DFT results

Mg-doped polar orthorhombic HfO₂ (Pca2₁) with Mg on 3.12% of cation sites and charge-compensating vacancies on 1.56% of O sites, (111)-oriented film at +3% biaxial strain, single Hf₃₁MgO₆₃ special quasirandom structure | r²SCAN+rVV10 (remark: not checked against measurements) | mean static k value at fixed strain: 25.6 | through-thickness static dielectric constant at fixed strain: 23.6 | orientationally averaged ε_∞: 4.64 | ε_aa(0) at fixed strain, a being the long axis: 20.2 | low-frequency dielectric constant along [010], clamped cell: 28.0 | ε_33^S (static, polar axis c): 28.6